Calculated properties

compound	space group	case	method	result
UAsTe(100) surface	P4/nmm, #129	6.1 Å film	DFT (PBEsol)	average nearest-neighbor distance 2.929 angstrom; slab thickness d between the centres of the outermost atoms 4.210 angstrom; smallest interatomic separation 2.794 angstrom
A15 V3Ge	Pm-3n, #223	germanium-site tin, 1 in 8	r2SCAN+SOC	ΔE_sub 1.2 eV
Cr2Ta2C3	P-1, #2	-	hybrid DFT (HSE06)	DOS within ~0.4 eV of EF 0.329 states/eV per atom
EuHBr	P4/nmm, #129	-	DFT (r2SCAN)	calculated max. energy gap near EF 0.677 eV; calculated E_LUMO − E_HOMO 0.677 eV
TeP2O6ClF	P3, #143	-	HLE16	harmonic mean of the directional hole effective masses 2.927 m_0
Nb2Al	I4/mcm, #140	-	HSE12	DOS within ~0.4 eV of EF 0.472 states/eV per atom
Ta2Mo(001) surface	P4/nmm, #129	9.8 Å film	PBEsol+DMFT	largest paramagnetic-state d-shell local moment at long times 0.036 Bohr magnetons; max. d-shell μ_inst 1.748 Bohr magnetons; mass enhancement m*/m 1.026
MgSn4ZnO6	Cm, #8	-	HISS	calculated band gap Eg 1.4 eV